Calculated properties

crystal	case	method	remark	result
freestanding ZrO₂ membrane with (111) faces and 5 cation layers, derived from the polar oIII polymorph (Pca2_1)	polar axis c, with 4 HF taken up on each face per 46 Å² cell	LDA on r2SCAN+rVV10 geometries	not checked against measurements; some molecules are loosely bound and turn easily; sensitive to the arrangement of H	vacuum level offset ΔE_vac (positive polar face minus negative polar face) -2.13 eV
freestanding Hf₀.₅Zr₀.₅O₂ membrane with (101) faces and 8 cation layers, derived from the polar oIII polymorph (Pca2_1)	polar axis c, Hf and Zr in alternate planes, with 4 H2O taken up on each face and 1 × (H⁺ taken off on the positive face and H⁺ added on the negative face) per 37 Å² cell	r2SCAN+rVV10	not checked against measurements; some molecules are loosely bound and turn easily; sensitive to the arrangement of H	vacuum level offset ΔE_vac (positive polar face minus negative polar face) 1.33 eV; IE shift vs. bare film (from bulk E_v, avg. of both faces) -1.03 eV
a free-standing (001) film of 6 cation layers cut from polar orthorhombic (Pca21) HfO2	polar axis c, with 1 × (Cl⁻ added on the positive face and H⁺ added on the negative face) per 26 Å² cell	LDA on r2SCAN+rVV10 geometries	not checked against measurements; sensitive to the arrangement of H	vacuum level offset ΔE_vac (positive polar face minus negative polar face) 0.35 eV
free-standing wurtzite (P6_3mc) GaN(0001) slab with 6 cation layers	2×2 cell, with 3 × (OH⁻ added on the positive face and H⁺ added on the negative face) per 35 Å² cell	LDA on r2SCAN+rVV10 geometries	not checked against measurements; sensitive to the arrangement of H	vacuum level offset ΔE_vac (positive polar face minus negative polar face) 2.67 eV